{"formula": "Ti3Rh6FeCo2", "sg": "C2/m, #12", "xc": "BLYP", "remark": "not the ground state; doubtful: it includes the strain energy of another functional's geometry", "mixing energy relative to TiRh2Co and TiRh2Fe in the P4/mmm structure [meV/atom]": -2.420}